First-principles data

At the r2SCAN + transition-state theory with r2SCAN vibrations level, intermetallic Al<sub>5</sub>W in P6<sub>3</sub>22 (stoichiometric compound) (remark: this method missed its lab check on diffusion in compounds; a lower path may exist) shows an activation energy for net-transport (non-tracer) diffusion of W in the basal plane at 300 °C of 4.99 eV, a common logarithm of the basal-plane net-transport diffusivity (not the tracer value) of tungsten in cm²/s at 100 °C of -66.5, a common logarithm of the basal-plane net-transport diffusivity (not the tracer value) of tungsten in cm²/s at 300 °C of -42.9, a common logarithm of the basal-plane net-transport diffusivity (not the tracer value) of tungsten in cm²/s at 400 °C of -36.4, a D<sub>0</sub> of W for net transport (not tracer), ⟂ c of 10 cm²/s and a ΔV* for W diffusion ⊥ c (net transport, not tracer) of 0.58 atomic volumes.